The complex formed by O-site F and a missing Ga atom (F_O–v_Ga) in β-Ga₂O₃ (C2/m, No. 12) (charge 0, spin 1, on the Ga site with 4 O at a mean 1.84 Å and the O site with 3 Ga at a mean 1.91 Å, about C1 symmetry, nucleus: Ga with 4 O at 1.83 to 1.87 Å, 3.53 Å from the atom with the most spin) was studied in DD-PBE0 on HSE06 geometries, where its ⁶⁹Ga quadrupole coupling constant equals -22.1 MHz and its Voronoi spin population of the atom equals -0.005 electrons.
Within r²SCAN with semicore states, an In atom (bonded to 5 O at 2.08 to 2.22 Å) in amorphous In-Ga-Zn oxide (In:Ga:Zn = 1:4:1) (defect-free, quenched sample 2) (remark: such values missed their lab check, which had only other elements; a learned potential made the glass) is found to have a ¹¹⁵In quadrupolar coupling constant C_Q of -222 MHz.